Simulation summary

r²SCAN run on CaZrGe2O7 (C2) finished: average atomic basin volume of calcium from Bader analysis = 12.3 Å3, average atomic basin volume of zirconium from Bader analysis = 10.4 Å3, average atomic basin volume of germanium from Bader analysis = 7.7 Å3, average atomic basin volume of oxygen from Bader analysis = 15.7 Å3